revTPSS predicts that In2S2ScSi (space group No. 15) (under an applied pressure of 1 GPa) has a mean density of states in a window of roughly ±0.4 eV centred on EF of 0.267 states/eV per atom.
r²SCAN+D3(BJ) gives Ni2SSe3 (space group No. 12) (+1.5% biaxial strain in (010), no Poisson relaxation) a mean density of states in a window of roughly ±0.4 eV centred on EF of 0.448 states/eV per atom, a strain energy of 3.302 meV atom⁻¹ and a mean in-plane stress σ∥ (positive = tensile) of 2.140 GPa.
r2SCAN meta-GGA predicts that Sc2SiTe5Y3 (space group No. 12) (ε_biax = -1.6% in the (010) plane) has a mean density of states in a window of roughly ±0.4 eV centred on EF of 0.285 states/eV per atom, a strain energy of 6.743 meV atom⁻¹ and a mean in-plane stress σ∥ (positive = tensile) of -2.401 GPa.
HSE06 hybrid DFT gives CoHf2In (space group No. 123) (NSP calculation) a mean density of states in a window of roughly ±0.4 eV centred on EF of 0.718 states/eV per atom.
GGA-PBEsol gives ReSe8Ti4 (space group No. 12) a mean density of states in a window of roughly ±0.4 eV centred on EF of 0.629 states/eV per atom.
MS1 predicts that Ag12BiIn3 (space group No. 229) (-3.6% uniaxial deformation along [001], cell otherwise fixed) (remark: doubtful: the k-mesh, or the interpolation on it, may be too coarse) has a mean density of states in a window of roughly ±0.4 eV centred on EF of 0.287 states/eV per atom.
HSE06 hybrid DFT predicts that MoMnAs (space group P-43m) (+0.75% uniaxial strain along [110]) has a mean density of states in a window of roughly ±0.4 eV centred on EF of 0.193 states/eV per atom, a strain energy of 0.517 meV atom⁻¹ and a longitudinal stress in uniaxial tension (+) or compression (−) of 1.486 GPa.
BEEF-vdW predicts that CuMnSi4V10 (space group No. 121) (under an applied pressure of 10 GPa) has a mean density of states in a window of roughly ±0.4 eV centred on EF of 0.752 states/eV per atom.